Calculated properties

1. α-cristobalite SiO2(101) with 4.9 NH2 per nm², etch step (*O)3SiF + HCl(g) → (*O)2SiClF + *OH (HCl breaking the Si-O back bond), 1.63 nm² cell: transition-state theory on HSE06-D3(BJ)//r2SCAN+rVV10 with a CCSD(T) cluster correction (remark: r2SCAN+rVV10 missed its lab check on barriers; a proton is already shared or passed in the adsorbed state; the surface is metastable, as it has a lower form) log10 of the rate constant in s⁻¹ for reaction from the adsorbed state at 25 °C -18.2, log10 of the rate constant in s⁻¹ for reaction from the adsorbed state at 250 °C -4.9, log10 of the rate constant in s⁻¹ for reaction from the adsorbed state at 600 °C 2.2